Calculated properties

According to rVV10, Li2CS3 (P21/m) has an enthalpy of formation of -0.62 eV atom⁻¹.

According to MACE-MPA-0 (machine-learned potential), ScZrLiZn (P4mm) (remark: doubtful: it relaxed to a cell whose proportions differ from the given one's by over 8%) has an enthalpy of formation of -0.04 eV atom⁻¹.

At the HSE06 hybrid DFT level, Y$_{3}$CuNi$_{2}$ (P4/mmm, no. 123) shows an enthalpy of formation of -0.33 eV atom⁻¹.

At the PET-OMAD-S (machine-learned potential) level, BaAl2AgSi (I4mm) shows an enthalpy of formation of -0.35 eV atom⁻¹.

According to DFT (PBEsol), AgAuCdSiS$_{4}$ (I$\bar{4}$, no. 82) has an enthalpy of formation of -0.39 eV atom⁻¹.

At the HSE06+D3(BJ) level, ordered HfS$_{0.5}$Se$_{0.5}$Te (Pm, no. 6) shows an enthalpy of formation of -1.33 eV atom⁻¹.

According to HSE06 hybrid DFT, Ag$_{2}$PbGeCl$_{6}$ (R3, no. 146) has an enthalpy of formation of -0.85 eV atom⁻¹.

According to SG4, TiV2Ga4 (I4/mmm) has an enthalpy of formation of -0.40 eV atom⁻¹.

According to r2SCAN+D3(BJ), CaMg$_{2}$WO$_{6}$ (R3, no. 146) has an enthalpy of formation of -2.87 eV atom⁻¹.

According to RPA@r2SCAN, sodium yttrium sulfide (NaYS$_{2}$) (R$\bar{3}$m, no. 166) has an enthalpy of formation of -2.25 eV atom⁻¹.

According to r2SCAN meta-GGA, AgCuBi (I4mm) has an enthalpy of formation of 0.27 eV atom⁻¹.

At the HSE06 hybrid DFT level, ZrNiP (P6$_{3}$/mmc, no. 194) shows an enthalpy of formation of -1.30 eV atom⁻¹.

According to PET-MAD-S 1.6 (machine-learned potential), SnHgBe$_{2}$Te$_{4}$ (P3m1, no. 156) has an enthalpy of formation of -0.22 eV atom⁻¹.

At the r2SCAN+D3(BJ) level, ordered Sc$_{0.4}$In$_{0.2}$Al$_{0.4}$N (R3m, no. 160) shows an enthalpy of formation of -1.40 eV atom⁻¹.

According to PBEsol+D3(BJ), ordered Mg$_{0.5}$Cd$_{0.25}$Zn$_{0.25}$S (R3m, no. 160) has an enthalpy of formation of -1.20 eV atom⁻¹.

At the r2SCAN meta-GGA level, lead hafnium oxide (PbHfO$_{3}$) (Cm, no. 8) shows an enthalpy of formation of -2.76 eV atom⁻¹.